At the PBEsol level, Cu4In3Sn3Bi2 [Cm] shows a near-Fermi-level density of states (DOS, window half-width ≈ 0.4 eV) of 0.382 states/eV per atom.

At the TM level, a neutral Re-site vacancy (V_Re) (6-fold site) in Re3P4 [P-1, #2] (35-atom host supercell) shows a near-Fermi-level density of states (DOS, window half-width ≈ 0.4 eV) of 0.355 states/eV per atom.

According to PBEsol, Bi substituting for Nb in TaNbCN [R-3m] (1 in 8) has a near-Fermi-level density of states (DOS, window half-width ≈ 0.4 eV) of 0.312 states/eV per atom.

At the WC level, Ba4Pb2Bi5 [P2/m] shows a near-Fermi-level density of states (DOS, window half-width ≈ 0.4 eV) of 0.518 states/eV per atom.

At the r2SCAN level, ZnNiPt2 [P4/mmm, #123] shows a near-Fermi-level density of states (DOS, window half-width ≈ 0.4 eV) of 0.864 states/eV per atom.

According to LDA, SnSi [P21] has a near-Fermi-level density of states (DOS, window half-width ≈ 0.4 eV) of 0.289 states/eV per atom.

At the r2SCAN level, a neutral Ga-site vacancy (V_Ga) in Ga2InTe4 [I-4, #82] (35-atom host supercell) (remark: doubtful: this method may have relaxed the cell to another structure than the given one) shows a near-Fermi-level density of states (DOS, window half-width ≈ 0.4 eV) of 0.205 states/eV per atom.

At the HSE06 level, MgTiZn6 [P4/mmm] shows a near-Fermi-level density of states (DOS, window half-width ≈ 0.4 eV) of 0.445 states/eV per atom.